Within r2SCAN+rVV10, ZnCo2S4 (Pmn2_1) is found to have a largest atomic moment of 2.10 μB, a magnetisation of 0.00 T, a size of the spin polarisation at Fermi level of 0.0 % and a lead of parallel spins over the best other order of -182.6 meV per magnetic atom. Within r2SCAN+U, CaYCrO4 (Pc) is found to have a largest atomic moment of 2.35 μB, a magnetisation of 0.00 T and a lead of parallel spins over the best other order of -37 meV per magnetic atom. Within DFT-r2SCAN, Ca2Fe3O8 (P-1) is found to have a largest atomic moment of 2.97 μB and a magnetisation of 0.00 T. Within DFT-r2SCAN, Sr2Sc6O3 (I4/mmm) is found to have a largest atomic moment of 0.60 μB, a magnetisation of 0.00 T, a size of the spin polarisation at Fermi level of 0.0 % and a lead of parallel spins over the best other order of -35 meV per magnetic atom. Within DFT (LDA), trititanium aluminide (Fm-3m) is found to have a largest atomic moment of 0.52 μB, a magnetisation of 0.19 T, a size of the spin polarisation at Fermi level of 17 % and a lead of parallel spins over the best other order of 12 meV per magnetic atom. Within DFT-r2SCAN, EuRh4As3 (P4/mmm) is found to have a largest atomic moment of 6.82 μB, a magnetisation of 0.58 T, a size of the spin polarisation at Fermi level of 17 % and a lead of parallel spins over the best other order of 3 meV per magnetic atom. Within DFT-r2SCAN, Rb2TlPdCl5 (Pmma) is found to have a largest atomic moment of 0.81 μB, a magnetisation of 0.00 T and a lead of parallel spins over the best other order of -95 meV per magnetic atom. Within r2SCAN+U, NaMn2F5 (Cmcm) is found to have a largest atomic moment of 4.20 μB, a magnetisation of 0.00 T and a lead of parallel spins over the best other order of -8 meV per magnetic atom. Within DFT-PBE, MgMn3C (Pm-3m) is found to have a largest atomic moment of 2.11 μB, a magnetisation of 1.34 T, a size of the spin polarisation at Fermi level of 43 % and a lead of parallel spins over the best other order of 39 meV per magnetic atom. Within r2SCAN+U, CrWOF4 (P-1) is found to have a largest atomic moment of 2.37 μB, a magnetisation of 0.00 T and a lead of parallel spins over the best other order of -173 meV per magnetic atom. ReO(PO4) (C2/c) was studied in DFT-r2SCAN, where its largest atomic moment equals 0.76 μB, its magnetisation equals 0.00 T and its lead of parallel spins over the best other order equals -39 meV per magnetic atom. Sc3Mn2Si3 (Cmcm) was studied in DFT-r2SCAN, where its largest atomic moment equals 3.13 μB, its magnetisation equals 0.00 T, its size of the spin polarisation at Fermi level equals 0.0 % and its lead of parallel spins over the best other order equals -59 meV per magnetic atom. TiRhAl (Pnma) was studied in DFT-r2SCAN, where its largest atomic moment equals 0.34 μB, its magnetisation equals 0.11 T, its size of the spin polarisation at Fermi level equals 4 % and its lead of parallel spins over the best other order equals 3 meV per magnetic atom. Within DFT-r2SCAN, MnFeCo3 (I4mm) is found to have a largest atomic moment of 3.38 μB, a magnetisation of 2.35 T, a size of the spin polarisation at Fermi level of 40 % and a lead of parallel spins over the best other order of 117 meV per magnetic atom. Ba2Mn3CoAs4 (C2/m) was studied in DFT-r2SCAN, where its largest atomic moment equals 3.93 μB, its magnetisation equals 0.00 T and its size of the spin polarisation at Fermi level equals 0.0 %. Within r2SCAN+rVV10, VNCl (Pmmn) is found to have a largest atomic moment of 0.87 μB, a magnetisation of 0.24 T, a size of the spin polarisation at Fermi level of 75 % and a lead of parallel spins over the best other order of 1 meV per magnetic atom.